First-principles data

crystal & symmetry & case & theory & remark & highest Γ-point phonon frequency [cm⁻¹] \\
\hline
GePTe$_{3}$ & R$\bar{3}$ & - & PET-OMAD-S+D3(BJ) (machine-learned potential) & without LO-TO splitting & 278 \\
Co5Ni & P4/mmm & - & SevenNet-0 (machine-learned potential) & without LO-TO splitting & 283 \\
Al$_{3}$Cu$_{4}$Mo & P4/mmm & at the lattice parameters of MoRu$_{4}$Al$_{3}$ & hybrid DFT (HSE06) & without LO-TO splitting & 321 \\
B20 MnGe & - & at p = 15 GPa & DFT (PBEsol) & without LO-TO splitting & 369 \\